Cs2KTiF6 (#225) was studied in PBEsol+DMFT, where its largest lasting magnetic moment of any d shell in the paramagnetic regime equals 0.973 Bohr magnetons and its largest instantaneous d-shell magnetic moment equals 1.206 Bohr magnetons.
Within HSE06+D3(BJ), a neutral Ta antisite on the Mo site in TaMoS2Se2 (#26) (24-atom supercell, referenced to the pure elements) (remark: doubtful: it includes the strain energy of another functional's geometry) is found to have an E_form of -0.78 eV.
Pd replacing Co in La6IrCo (#148) (site fraction 1/4) was studied in PBEsol, where its substitution energy E_sub equals -0.79 eV.
Within r2SCAN, a Mg5Rh4Pt(110) slab (#123) (thickness t = 6.6 Å) is found to have a N(E) within ~0.2 eV of EF of 0.764 states/eV per atom.